Within r2SCAN meta-GGA, LaPtZn (space group P-62m, No. 189) is found to have a N(EF) of 0.71 per eV per atom.

Yb3Co2H12 (space group P-3m1, No. 164) was studied in r2SCAN meta-GGA, where its N(EF) equals 0.52 per eV per atom.

BaPtCd2 (space group Cmcm, No. 63) was studied in r2SCAN meta-GGA, where its N(EF) equals 0.49 per eV per atom.

Mg2TiRh4Sn (space group P4/mmm) was studied in r2SCAN meta-GGA, where its N(EF) equals 0.27 per eV per atom.

HfTi2AgN (space group P4/mmm, No. 123) was studied in r2SCAN meta-GGA, where its N(EF) equals 0.42 per eV per atom.

Within r2SCAN meta-GGA, La2RhPtP2 (space group P-6m2, No. 187) is found to have a N(EF) of 0.26 per eV per atom.

Within r2SCAN meta-GGA, Ca2MgIr4P3 (space group P-4m2, No. 115) is found to have a N(EF) of 0.33 per eV per atom.

Within r2SCAN meta-GGA, Zr2Pt2Zn3 (space group C2/m) is found to have a N(EF) of 0.46 per eV per atom.

MnOAt2 (space group C2/m, No. 12) was studied in r²SCAN+U+rVV10, where its N(EF) equals 0.15 per eV per atom.

Y10RuIn3 (space group P6_3/mmc, No. 194) was studied in r2SCAN meta-GGA, where its N(EF) equals 0.77 per eV per atom.

La6Mg5Al (space group Cmmm, No. 65) was studied in r2SCAN meta-GGA, where its N(EF) equals 0.98 per eV per atom.

NiPt3Ge2 (space group Ibam) was studied in r2SCAN meta-GGA, where its N(EF) equals 0.19 per eV per atom.

Gd4Co3Ga16 (space group P4/mmm) was studied in r2SCAN meta-GGA, where its N(EF) equals 0.18 per eV per atom.

Within r2SCAN meta-GGA, Nb2Mn3Co (space group P6_3/mmc, No. 194) is found to have a N(EF) of 0.79 per eV per atom.

Within r2SCAN meta-GGA, W2Cr3Mn (space group R-3m) is found to have a N(EF) of 0.82 per eV per atom.

Within r2SCAN meta-GGA, Chevrel-phase TbMo6S8 is found to have a N(EF) of 0.38 per eV per atom.

Within r2SCAN meta-GGA, Zr2Mn3Sn (space group P6_3/mmc, No. 194) is found to have a N(EF) of 0.52 per eV per atom.

Within r2SCAN meta-GGA, WRhPt (space group I4mm, No. 107) is found to have a N(EF) of 0.70 per eV per atom.

Sc3Zn2Al (space group Cmmm, No. 65) was studied in r2SCAN meta-GGA, where its N(EF) equals 0.79 per eV per atom.

Sc5ZrAl6 (space group Immm, No. 71) was studied in r2SCAN meta-GGA, where its N(EF) equals 0.46 per eV per atom.

Within r2SCAN meta-GGA, HfVFe4 (space group F-43m, No. 216) is found to have a N(EF) of 0.83 per eV per atom.

MnIn2AlSe6 (space group C2/c) was studied in r²SCAN+rVV10, where its N(EF) equals 0.086 per eV per atom.

VRhIr6 (space group P4/mmm, No. 123) was studied in r2SCAN meta-GGA, where its N(EF) equals 0.86 per eV per atom.

Y7Ni2S2 (space group Imm2, No. 44) was studied in r2SCAN meta-GGA, where its N(EF) equals 0.63 per eV per atom.

Hf2TiNbN (space group P4/mmm, No. 123) was studied in r2SCAN meta-GGA, where its N(EF) equals 0.57 per eV per atom.

LaRhSn3 (space group P2/m, No. 10) was studied in r2SCAN meta-GGA, where its N(EF) equals 0.48 per eV per atom.

Within r2SCAN meta-GGA, Ba2Pd4Sn3 (space group Cmce, No. 64) is found to have a N(EF) of 0.55 per eV per atom.

Co4Ir (space group I4/m, No. 87) was studied in r2SCAN meta-GGA, where its N(EF) equals 0.72 per eV per atom.

La2FeC2 (space group C2/m, No. 12) was studied in r2SCAN meta-GGA, where its N(EF) equals 0.35 per eV per atom.

Within r2SCAN meta-GGA, V4AuGaC2 (space group P-6m2, No. 187) is found to have a N(EF) of 0.47 per eV per atom.

Within r2SCAN meta-GGA, Y2Ag15Zn2 (space group R-3m, No. 166) is found to have a N(EF) of 0.47 per eV per atom.

LiPb2SbSe4 (space group Imma, No. 74) was studied in r²SCAN+rVV10, where its N(EF) equals 0.002 per eV per atom.